Q: What does rev-vdW-DF2 give for CH$_3$CH$_2$C(ads) on the mixed Ni–Si termination of NiSi(010) (unit cell edges b < a < c) (remark: this method missed its lab check)?
A: The formation energy w.r.t. CH$_4$(g) + H$_2$(g) is 1.97 eV.

Task: estimate the DFT-HSE06 result for Mg$_{Hf}$ in ordered Hf$_{0.5}$Zr$_{0.5}$O$_2$ [Pc] (polar orthorhombic phase, Hf and Zr in alternate (001) planes, charge -1, spin 1/2, about C1 symmetry, nucleus: O with 1 Mg at 2.11 Å, 1 Hf at 2.26 Å and 1 Zr at 2.28 Å, with the most spin).
Answer: ¹⁷O Fermi contact term -46.9 MHz, electron–nuclear dipolar coupling constant T for ¹⁷O (A∥ = A$_{iso}$ + 2T) -126 MHz, ¹⁷O C$_Q$ -14.6 MHz, asymmetry of the EFG tensor 0.05, net spin within the atom's Voronoi cell 0.854 electrons and integrated s spin density inside the atomic PAW sphere 0.012 electrons